Computed values

Formula & Symmetry & Case & Theory & Mean nearest-neighbour distance [Å] & Slab thickness between the outermost nuclei [Å] & Minimum nearest-neighbour distance [Å] \\
\hline
tetragonal Hf$_3$RhCo$_2$(110) surface & P4/mmm & film thickness 8.9 Å & DFT-r2SCAN & 2.634 & 6.910 & 2.507 \\